Calculated properties

[GGA-PBEsol] Ba2ZnSeO6 in Fm-3m: energy of formation = -1.88 eV per atom